First-principles data

| Formula | Case | Functional | Remark | Result |
|---|---|---|---|---|
| a-Si3N4 with 4.3 NH2/nm² and 4.3 NH/nm² | H2 adsorbed on a full inhibitor layer of 1,2,4-triazole (bound by triazole + NH2* → C2H2N3* + NH3; 3.4 per nm²), supercell area 1.16 nm², p_gas = 10 Pa | transition-state theory on r2SCAN+rVV10 | this method missed its lab check on layers' densities and losses; one patch of a glass that a learned potential made; the slab has a lower form | log10 of the equilibrium fractional coverage by the intact molecule at 250 °C, ignoring reactions -8.2 |
| 4H-silicon carbide | beryllium on the carbon site, energetically preferred configuration in each charge state | DFT-HSE06 | the same atoms are lower as another defect; the spin is unsure; not checked against measurements | ε(0/-1) − E_VBM at ΔV/V = -1.5% (hydrostatic) 1.741 eV; ε(0/-1) − E_VBM at ΔV/V = +1.5% (hydrostatic) 1.715 eV; CTL (0/-1) referenced to the valence band edge, -2% in-plane biaxial strain on (001) 1.777 eV; CTL (0/-1) from the valence band edge at -1% strain, [100] uniaxial loading, most favourable orientation 1.620 eV; CTL (0/-1) from the valence band edge at +1% strain, [100] uniaxial loading, most favourable orientation 1.619 eV |
| elementary step acac* + CH3OH* -> Hacac* + CH3O* on the Ru(10-11) surface | Hacac: acetylacetone (enol), acac: acetylacetonate | rev-vdW-DF2 | not checked against measurements | reaction energy for separately adsorbed reactants and products -0.09 eV |
| amorphous InGaZnO4 | O atom (bonded to 1 Ga and 3 Zn; 3.96 Å from the defect) at an O vacancy holding one H (charge -1; as H on metal; the missing O was bonded to 3 In and 1 Ga; nearest metals In at 1.6 Å, In at 1.8 Å, In at 2.2 Å, Zn at 3.5 Å and Ga at 3.6 Å) | DFT-r2SCAN | such values missed their lab check; a learned potential made the glass; metals trap two of the electrons, and in HSE06 such forms are almost never as stable as charge +1 | ¹⁷O QCC (C_Q) 1.06 MHz; electric field gradient asymmetry parameter 0.68 |